Simulation summary

Within DFT (LDA), TaMoS4 [P-6m2] is found to have a ΔE$_{f}$ of -1.32 eV/atom.

hexagonal antiperovskite Ba$_{3}$NBi was studied in PBE+D3 (remark: doubtful: it includes the strain energy of another functional's geometry), where its ΔE$_{f}$ equals -0.86 eV/atom.